{"formula": "RbKAs2O6", "sg": "C2/c", "xc": "r²SCAN", "electron mass (at 4° from the normal to the ab plane) [m_e]": 0.51, "electron mass (along b) [m_e]": 0.62, "electron mass (at 4° from a) [m_e]": 0.65}
{"formula": "Cs3Ag2ScCl8", "sg": "P-3m1", "xc": "r2SCAN+rVV10", "electron mass (in the ab plane) [m_e]": 13}
{"formula": "La2GdAuO6", "sg": "P-1", "xc": "r²SCAN", "electron mass (at 11° from the normal to the ac plane) [m_e]": 1.3, "electron mass (at 9° from a) [m_e]": 2.0, "electron mass (at 7° from the normal to the ab plane) [m_e]": 6.9}
{"formula": "BaCa(CO3)2", "sg": "P321", "xc": "r²SCAN", "electron mass (in the ab plane) [m_e]": 1.1, "electron mass (along c) [m_e]": 1.0}